## TiW4 (space group C2/m), (110) surface, 8.4 Å film
DFT (PBEsol) results
work function: 4.46 eV

## SrSnP, slab model of the (100) surface, ≈9-Å-thick layer, indices in the ordered crystal's lattice basis
DFT (PBEsol) results
work function: 3.43 eV

## tantalum(IV) carbide, slab model of the (001) surface, slab thickness of about 13 Å
DFT (PBEsol) results
work function: 3.76 eV

## RhCo2, slab model of the (001) surface, slab thickness ca. 12 Å, Miller indices {110} referred to the underlying cubic lattice
DFT (PBE) results
work function: 4.42 eV

## TiZrNTe2 (space group R3m), nanosheet, thickness of 3 layers
r2SCAN meta-GGA results
remark: doubtful
work function: 4.47 eV

## ZrGeSi (010) surface (space group Fdd2), 6.8-Å-thick slab
DFT (PBE) results
work function: 3.56 eV

## FeCoPtNi (110) surface (space group P4mm), 5.5-Å-thick slab
DFT (PBE) results
work function: 4.70 eV

## RuAl2 (110) surface (space group I4/mmm), 13.4-Å-thick slab
rSCAN results
work function: 4.50 eV

## Au2AlSn (space group P-6m2), (11-20) surface, 6.1 Å film
DFT (PBEsol) results
work function: 4.45 eV

## ordered Sc0.6Al0.4N (100) surface (space group C2/m), 4.4-Å-thick slab
DFT (PBEsol) results
work function: 3.38 eV

## ordered W0.5Mo0.5Te2 (space group Pmn21), nanosheet, thickness of 2 layers
rVV10 results
work function: 4.58 eV

## Ta2NiS5 (space group Cmcm), sheet, 1 layer
PBE+D3(BJ) results
work function: 5.48 eV